{"formula": "(10-14) facet of NiCl2", "case": "reaction Ni(CF3COO)* + Cl* + CF3COOH(g) → Ni(CF3COO)2* + HCl(g) at a top Ni atom (originally bonded to 5 Cl), in-plane supercell area: 1.44 nm2", "xc": "r2SCAN+rVV10", "remark": "not checked against measurements", "energy of reaction for ligand uptake [eV]": 0.17}
{"formula": "t-Hf0.5Zr0.5O2 (101) slab in vacuum (P42/nmc, 5 cation layers)", "case": "indexing cell: 3.6 × 3.6 × 5.2 Å, cation order: alternating Hf/Zr planes, H2O coverage: 1 per 45 Å² cell on each face", "xc": "r2SCAN on r2SCAN+rVV10 geometries", "remark": "the same calculation in r2SCAN+rVV10 missed its lab check", "E_surf (mean of both faces, relative to the crystal and free H2O at 0 K) [J m⁻²]": 0.67, "ΔE_ads per H2O vs. the bare slab (exothermic if negative) [eV]": -1.708}
{"formula": "wurtzite InN", "sg": "P63mc", "case": "As on In's site, charge +2, no free-carrier scattering, 1e20 defects/cm³", "xc": "HSE06 (partly with r2SCAN force constants) + T-matrix and Boltzmann transport", "remark": "the same calculation in r2SCAN missed its lab check on dopants that give free carriers; the defect's scattering is probably a little low", "mean phonon scattering rate at 0.5 THz due solely to defect-induced IFC changes [ns⁻¹]": 0.0066, "mean phonon scattering rate at 1 THz due solely to defect-induced IFC changes [ns⁻¹]": 0.12, "mean phonon scattering rate at 1.5 THz due solely to defect-induced IFC changes [ns⁻¹]": 0.71, "mean phonon scattering rate at 2 THz due solely to defect-induced IFC changes [ns⁻¹]": 3.0, "mean phonon scattering rate at 3 THz due solely to defect-induced IFC changes [ns⁻¹]": 38, "mean phonon scattering rate at 4 THz due solely to defect-induced IFC changes [ns⁻¹]": 54}
{"formula": "the gas-phase reaction CuCp(SMe2) → CuCp + Me2S", "xc": "a collision-limit estimate on r2SCAN-D4//PBE0-D3(BJ)", "remark": "not checked against measurements", "log10 of an upper bound on the high-pressure rate constant in s⁻¹ at 200 °C": -3.9, "log10 of an upper bound on the high-pressure rate constant in s⁻¹ at 300 °C": -0.2, "log10 of an upper bound on the high-pressure rate constant in s⁻¹ at 400 °C": 2.4}
{"formula": "single gas-phase pair of neutral N and O atoms", "case": "zero of energy at infinitely separated atoms, lowest electronic state obtained", "xc": "scalar-relativistic PBE0", "remark": "not checked against measurements", "interatomic potential energy U(r) at r = 0.6 Å [eV]": 68.12, "interatomic potential energy U(r) at r = 0.7 Å [eV]": 28.97, "interatomic potential energy U(r) at r = 0.8 Å [eV]": 9.306, "interatomic potential energy U(r) at r = 0.9 Å [eV]": -0.677, "interatomic potential energy U(r) at r = 1 Å [eV]": -5.103}
{"formula": "OH-terminated amorphous SiO2 (4.1 OH nm⁻²)", "case": "reaction C6H15OSi* + H* → C6H16OSi at a full inhibitor layer of butyl(dimethylamino)dimethylsilane (bound by SiMe2(nBu)(NMe2) + H* → SiC6H15* + C2H7N; 2.1 per nm²), 1.45 nm² periodic slab model", "xc": "ωB97M-V//r2SCAN+rVV10", "remark": "r2SCAN+rVV10 missed its lab check on layers' densities and losses; a higher saddle may lie on the way; an unconfirmed saddle; one patch of a glass that a learned potential made; the saddle covers only part of the step; the slab has a lower form", "activation barrier [eV]": 2.04}
{"formula": "bare Cu(111)", "case": "reaction [CH3S]* + Ru(EtCp)2 → EtCp* + [CH3S]Ru(EtCp) (Ru(EtCp)2 = bis(ethylcyclopentadienyl)ruthenium) at a full inhibitor layer of methanethiol (bound by MeSH → CH3S* + ½ H2; 6.1 per nm²), less one molecule per cell,, 1.48 nm² cell, gas at 10 Pa", "xc": "transition-state theory on r2SCAN+rVV10", "remark": "not checked against measurements; a lower path may exist; from a constrained structure, not a true saddle; the products lie above the transition state; with estimated vibrations", "lg(A/s⁻¹) for the forward reaction of the adsorbed reactant, T = 250 °C": 13.9, "log10 of the rate constant from the adsorbed state in s⁻¹ at 250 °C": -14.1}
{"formula": "two H at a single O vacancy site in amorphous In Ga Zn oxide with In, Ga and Zn in the atomic ratio 1:3:6", "xc": "HSE06 hybrid DFT", "remark": "a learned potential made the glass; not checked against measurements", "site-to-site standard deviation of the H incorporation energy into the vacancy from H2 gas, per H, q = 0 (empty) and q = 0 (filled), EF at the CBM [eV]": 0.24, "site-to-site standard deviation of the H incorporation energy into the vacancy from H2 gas, per H, q = +2 (empty) and q = 0 (filled), EF at the CBM [eV]": 0.28}